Task: estimate the PET-MAD-S 1.6 (machine-learned potential) result for SrPdGa2 (space group R-3m) (remark: without LO-TO splitting).
Answer: highest zone-center phonon frequency 182 cm-1

Task: estimate the DFT-LDA result for a neutral Sn-site vacancy in ordered Sn0.25Ge0.25Si0.5Se2 (space group C2, #5) (48-atom cell, μ_i = μ_i(pure element)) (remark: doubtful: it includes the strain energy of another functional's geometry).
Answer: formation energy 4.02 eV

Task: estimate the MACE-MPA-0 (machine-learned potential) result for V12Ir3Rh (space group Fm-3, #202).
Answer: bulk modulus 215 GPa

Task: estimate the HSE result for neutral interstitial Ni in NaNiO6I (space group P312, #149) (27-atom cell, μ_i = μ_i(pure element)).
Answer: formation energy -3.39 eV

Task: estimate the BEEF-vdW result for HfNbSn(001) surface (space group I4/mmm, #139) (slab thickness = 15.2 Å).
Answer: density of states within about 0.2 eV of the Fermi level 0.520 states/eV per atom

Task: estimate the SOGGA11 result for a Sb-on-Sn substitution in Sr2SnF8 (space group C2/m, #12) (1 of 4 replaced) (remark: doubtful: it includes the strain energy of another functional's geometry).
Answer: substitution energy 2.07 eV

Task: estimate the BEEF-vdW result for a Fe-on-Mn substitution in CdMnBr4 (space group R-3m, #166) (1 of 4 replaced).
Answer: net spin moment of the cell 19 μB and largest spin moment on one atom 4.482 μB

Task: estimate the GGA-PBEsol result for a neutral Ta-site vacancy in TaFeCo4 (space group F-43m, #216) (supercell of 24 atoms).
Answer: density of states within about 0.4 eV of the Fermi level 1.213 states/eV per atom, spin polarisation near the Fermi level -53.66 %, net spin moment of the cell 30.45 μB and largest spin moment on one atom 2.773 μB

Q: What does HSE give for AgZnPS2O2 (space group C2, #5)?
A: The computed band gap is 3.28 eV.

Q: What does GGA-PBEsol give for the (010) surface of MgCd3HgTe5 (space group Cm) (9.2 Å film)?
A: The ionization energy is 5.32 eV.

Q: What does HSE give for V substituting for Mn in MnPtSe4 (space group C2/m) (1 in 6) (remark: not the ground state; doubtful: the moment doesn't fit the electron count, so bands are partly filled on this k-mesh)?
A: The computed gap between filled and empty levels is 0.000 eV, the net spin moment of the cell is 16.75 μB and the largest spin moment on one atom is 3.790 μB.

Task: estimate the HSE result for the (100) surface of Ca2Pd3 (space group P4/mbm) (3.5 Å film).
Answer: density of states within about 0.2 eV of the Fermi level 0.376 states/eV per atom